First-principles data

formula & space group & case & method & remark & result \\
\hline
Ge(110):H with one H per top Ge & - & etch step (*Ge)(*GeH)2Ge• + HF(g) → (*Ge)(*GeH)2GeF + H(g) (the dangling bond taking F from HF), lateral cell area of 1.36 nm² & RPBE//r2SCAN+rVV10 & not checked against measurements & reaction energy from the separated reactants to the separated products 1.29 eV \\
splitting of adsorbed CO into carbon and oxygen adatoms on the (321) surface of molybdenum precovered with 9.0 CO per square nanometer & - & simulation cell of 1.11 nm² in the surface plane & rev-vdW-DF2 & this method missed its lab check on clean surfaces' barriers; the layer has a lower arrangement that the search missed; the surface itself rearranges; counts from the reactant's rearranged layer; the search may have missed a lower arrangement of the layer; any barrier to entering the layer is left out; no saddle was found on the path & maximum energy along the proposed reaction path, relative to the gas-phase reactant -1.27 eV \\
4H-SiC & - & C$_\text{Si}$-Mg$_\text{Si}$, 4H polytype, charge -2, on the Si site with 4 C at 1.88 to 1.89 Å, atom: Mg with 4 C at 2.08 to 2.12 Å, part of the defect & r2SCAN & - & Mg Bader charge q (ground state) 1.56 e \\
scandium- and tungsten-codoped ZrO$_2$, space group Pbcn (No. 60), cation-site fractions 12.5% Sc and 6.25% W & - & zero stress, one Zr$_{26}$Sc$_4$W$_2$O$_{64}$ special quasirandom structure (SQS) & r2SCAN & not checked against measurements & ΔE vs. Pca2_1 27.7 meV per formula unit \\
hydroxylated monoclinic ZrO2(-111), with 4.5 bridging OH per nm² & - & Si atom (bonded to H and 3 C) of intact adsorbed SiHMe3, coverage 0.75 per nm² & r2SCAN ΔSCF on r2SCAN+rVV10 geometries & not checked against measurements & core-level Si 2p3/2 binding-energy shift (relative to Si bonded to H and 3 C in gaseous SiHMe3) -0.52 eV; initial-state part of the Si 2p3/2 shift (relative to Si bonded to H and 3 C in gaseous SiHMe3) 0.67 eV; final-state (screening) part of the Si 2p3/2 shift (relative to Si bonded to H and 3 C in gaseous SiHMe3) -1.19 eV \\
clean Rh(111) surface & - & band of the symmetric Rh-C stretch of CH2 bonded to C and two Rh (mixed with the skeletal bend at CH2 bonded to C and two Rh; skeletal bend at Rh bonded to C and 9 Rh; one mode per cell) at the reacting site before the step Et* + H* → C2H6 (earlier: C2H6 dissociates at a bond to H), lateral cell size 1.0 nm² & r2SCAN+rVV10 & such values missed their lab check in r2SCAN+rVV10 & vibrational frequency in the harmonic approximation 425 cm^-1; harmonic frequency ω of the deuterated analog (D for H) 393 cm^-1 \\
AlN & - & Li$_\text{Al}$-Zn$_\text{Al}$, charge -1, spin 1, about Cs symmetry, nucleus: Li with 4 N at 1.92 to 2.23 Å, part of the defect, 2.23 Å from the atom with the most spin & DD-PBE0 on HSE06 geometries & - & isotropic HFCC of ⁷Li -2.27 MHz; ⁷Li dipolar hyperfine coupling T (A∥ = a$_{iso}$ + 2T) -1.74 MHz; e²qQ/h for ⁷Li 0.37 MHz; local spin population from Voronoi analysis 0.071 electrons \\
interstitial H atom in the vicinity of the a-Y$_2$O$_3$/a-SiO$_2$ interface & - & depth of 3.8 Å in amorphous Y$_2$O$_3$ from interface 1, 1 O neighbor(s) in charge state +2, 3 Y neighbor(s) in charge state -1 & r2SCAN & one site in one model; the glass itself may hold the carrier; includes a wider rearrangement of the stack; a charge may be bound only by the small cell; its depth differs with its charge; the same calculation in HSE06 missed its lab check & (+2/+1) charge transition level above the a-Y$_2$O$_3$ VBM 0.09 eV \\
InGaZnO4 (R3m) with I on 2.78% of the O sites (1.4×10²¹ cm⁻³) & - & crystal with Ga and Zn in separate layers, periodic array of neutral dopants, site beside 1 Ga and 3 Zn, at the undoped r2SCAN lattice, no spin-orbit coupling & HSE06 on r2SCAN geometries & this method missed its lab check & calculated E$_g$(charged) − E$_g$(neutral) for the undoped host with as many extra electrons in jellium -0.130 eV; shift of the absorption edge to higher energy in the dopant-free host with the same number of extra electrons in jellium 1.257 eV; electron optical mass in the jellium-doped pure host at equal carrier density 0.443 m₀; unscreened plasma energy E$_p$ of the undoped host with an equal conduction-electron density on a uniform positive background 2.06 eV \\
Al & Fm-3m & Ir on Al's site & r2SCAN & - & magnetic moment on the Ir atom 0 Bohr magnetons; Ω$_{rel}$ -8.2 Å^3; nearest Ir–Al separation 2.76 Å \\
MgO & - & B$_\text{Mg}$-F$_\text{O}$, charge -1, spin 1/2, about Cs symmetry, nucleus: O with 5 Mg at 1.95 to 2.05 Å, 2.82 Å from the atom with the most spin & PBEsol on HSE06 geometries & - & isotropic hyperfine parameter a for ¹⁷O -57.9 MHz; ¹⁷O anisotropic HFCC A$_{aniso}$ (A∥ = A$_{iso}$ + 2A_aniso) -5.31 MHz; eQV_zz/h at the ¹⁷O nucleus 1.69 MHz; local spin population from Voronoi analysis 0.051 electrons \\
acid ionization [WO(H$_2$PO$_4$)$_2$(OH)$_2$(H$_2$O)](aq) ⇌ H⁺(aq) + [WO$_2$(H$_2$PO$_4$)$_2$(OH)(H$_2$O)]⁻(aq) & - & ligand, in any protonation state: phosphate & r2SCAN-D4/SMD//B3LYP-D4 with 12 explicit outer waters & the same calculation in ωB97M-V/SMD missed its lab check; the method's mean absolute error on like measurements is 2.6 log units & acid dissociation constant (pKa) at 25 °C 1.2 \\
B1 PbS & - & In$_\text{Pb}$ defect & DD-RSH-CAM & - & nearest-neighbor In-S distance (charge state +1) 2.65 Å; Δr(In) from the lattice site, q = +1 0.00 Å \\
glassy In$_2$O$_3$ & - & O atom (bonded to 4 In; 2.99 Å from the defect) at an O vacancy (charge 0; the missing O was bonded to 4 In; nearest metals In at 2.0 Å, In at 2.1 Å, In at 2.3 Å, In at 2.8 Å and In at 3.4 Å) & r2SCAN & such values missed their lab check; a learned potential made the glass; the structure isn't a minimum in HSE06; it may ionize in a larger cell & C_Q (e²qQ/h) of ¹⁷O -2.44 MHz; asymmetry η$_Q$ of the quadrupole coupling tensor 0.41 \\
Si-Si bond oxidation by H$_2$O$_2$ in water (silicon cluster model SiH(SiH$_3$)$_2$-SiH$_3$) & - & explicit solvation by 2 further H2O, 1 mol/L etchant, a pathway other than the lowest identified, oxidation proceeding in one step & LC-ωPBE-D3(BJ)/SMD//B3LYP-D4 & this method missed its lab check & activation free energy at 25 °C (largest rise from the reactants or any earlier minimum) 154.7 kJ mol⁻¹ \\
the gas-phase dissociation Co(CO)2(NO)(SMe2)⁺ → Co(CO)2(NO) + Me2S⁺ & - & - & ωB97M-V//ωB97X-D3(BJ) & not checked against measurements; spin-contaminated & 0 K dissociation energy 2.91 eV \\